{"formula": "Al9NiAgIr", "sg": "P4mm", "xc": "GGA-PBE", "remark": "doubtful", "DOS near E_F (about ±0.4 eV) [states/eV per atom]": 0.376}
{"formula": "AgAu3S8", "sg": "Amm2", "xc": "rev-vdW-DF2", "DOS near E_F (about ±0.4 eV) [states/eV per atom]": 0.321}
{"formula": "Ni2CoRuSi8", "sg": "P2/m", "case": "biaxial ε_∥ = -1.2%, (001) plane", "xc": "GGA-PBE", "DOS near E_F (about ±0.4 eV) [states/eV per atom]": 0.284, "strain energy E_s [meV per atom]": 2.785, "average in-plane stress (tensile positive) [GPa]": -2.775}
{"formula": "Al11In", "sg": "Amm2", "xc": "RPBE", "DOS near E_F (about ±0.4 eV) [states/eV per atom]": 0.404}
{"formula": "Ge2Sn9C", "sg": "P3m1", "xc": "LAK", "DOS near E_F (about ±0.4 eV) [states/eV per atom]": 0.233}
{"formula": "PdWSi", "sg": "Pnma", "case": "biaxial ε_∥ = -1%, (001) plane", "xc": "GGA-PBE", "DOS near E_F (about ±0.4 eV) [states/eV per atom]": 0.535, "strain energy E_s [meV per atom]": 2.614, "average in-plane stress (tensile positive) [GPa]": -2.698}
{"formula": "Hf2CN", "sg": "Pm", "xc": "TPSS", "DOS near E_F (about ±0.4 eV) [states/eV per atom]": 0.218}
{"formula": "Co5Ag6Al", "sg": "P3m1", "xc": "GGA-PBE", "DOS near E_F (about ±0.4 eV) [states/eV per atom]": 0.785, "spin polarization near E_F [%]": -61.87, "largest local magnetic moment (spin contribution) [μB]": 1.834}
{"formula": "D03 Fe3Ga", "sg": "Fm-3m", "case": "no spin", "xc": "revPBE", "DOS near E_F (about ±0.4 eV) [states/eV per atom]": 2.140, "relative energy vs. the run started from ferromagnetic order [meV per Fe atom]": 424.6}
{"formula": "Ni4Ti3", "sg": "R-3", "case": "strained +2.25% in shear between [11-20] and [1-100]", "xc": "GGA-PBEsol", "DOS near E_F (about ±0.4 eV) [states/eV per atom]": 0.895, "strain energy E_s [meV per atom]": 0.844, "τ_shear [GPa]": 0.919}
{"formula": "Ag9InSbBi", "sg": "P3m1", "xc": "AM05", "DOS near E_F (about ±0.4 eV) [states/eV per atom]": 0.292}
{"formula": "Al3NiRu2", "sg": "Pmmm", "case": "+1.5% uniaxial strain parallel to [100]", "xc": "GGA-PBE", "DOS near E_F (about ±0.4 eV) [states/eV per atom]": 0.367, "strain energy E_s [meV per atom]": 2.208, "longitudinal stress in uniaxial tension (+) or compression (−) [GPa]": 3.509}